Computed values

| compound | case | functional | remark | result |
|---|---|---|---|---|
| a free-standing (010) film of 6 cation layers cut from antipolar orthorhombic (Pbca) HfO2 | indexed on a 10.0 × 5.2 × 5.0 Å cell, with 2 × (O replaced by NH) on each face per 50 Å² cell | r2SCAN+rVV10 | not checked against measurements | out-of-plane distance between metal-ion layers 1 and 2, numbered from each free surface and averaged over the two 2.442 Å; out-of-plane distance between metal-ion layers 2 and 3, numbered from each free surface and averaged over the two 2.624 Å; out-of-plane distance between metal-ion layers 3 and 4, numbered from each free surface and averaged over the two 2.612 Å |
| slab model of the monoclinic Hf0.5Zr0.5O2 (011) surface (P21/c, free-standing, 8 cation layers) | Hf and Zr in alternate planes, with 1 HCl taken up on each face per 38 Å² cell | r2SCAN+rVV10 | not checked against measurements; sensitive to the arrangement of H | vertical distance from cation layer 1 to cation layer 2, counted from the face where the vacuum level is higher 1.415 Å; vertical distance from cation layer 2 to cation layer 3, counted from the face where the vacuum level is higher 2.203 Å; vertical distance from cation layer 3 to cation layer 4, counted from the face where the vacuum level is higher 1.519 Å; vertical distance from cation layer 4 to cation layer 5, counted from the face where the vacuum level is higher 2.163 Å; vertical distance from cation layer 5 to cation layer 6, counted from the face where the vacuum level is higher 1.521 Å; vertical distance from cation layer 6 to cation layer 7, counted from the face where the vacuum level is higher 2.200 Å |